Computed values

Crystal  Space group  Theory  Compression modulus [GPa]
NbMn2Ga5  I4/mmm  r2SCAN  111
triclinic C28H40NiO2P2  #2  r2SCAN+rVV10  10
cubic Y4Ge3  #220  r2SCAN  72
orthorhombic SrRhCu  #74  r2SCAN  90
triclinic C4H6FKN2O6S  #2  r2SCAN+rVV10  23
hexagonal Sr2PdGa3  #187  r2SCAN  51
LaPtAgSn2  P4/nmm  r2SCAN  95
Ca4SnSe5  C2/m  r2SCAN+rVV10  54
orthorhombic ordered Ba0.375Sr0.375Ca0.25  #71  r2SCAN  11
monoclinic MgV8O20  #6  r2SCAN+U+rVV10  58
SrSc2Pt2  I4/mmm  r2SCAN  84
CaZn6Si2  P4/mmm  r2SCAN  81